Calculated properties

the (100) F3 K1 Li2 surface [I4/mmm] (5.6 Å film) was studied in PBEsol, where its electron affinity equals 1.04 eV. Within PBEsol, the (100) Ag1 Ti3 surface [P4/nmm] (4.3 Å film) (remark: doubtful: the cell's symmetry or starting geometry may have kept it from a lower structure) is found to have an electronic density of states near the Fermi level (within about 0.2 eV) of 1.404 states/eV per atom. Within r2SCAN, a neutral As self-interstitial in As1 Cl2 Hg2 [C2/m] (40-atom cell) is found to have a computed widest band gap in the vicinity of the Fermi level of 1.083 eV and a computed gap between the highest occupied and lowest unoccupied levels of 0.000 eV. Within r2SCAN, Hg2AlIn7Sb8Te2 [Pm] is found to have a mass density of 5.890 g/cm3, an average distance from each atom to its closest neighbor of 2.783 Å, a lattice parameter a of 7.978 Å, a cell parameter along the b axis of 4.626 Å, a unit cell dimension c of 18.98 Å and a cell angle beta (conventional cell) of 97.95 degrees.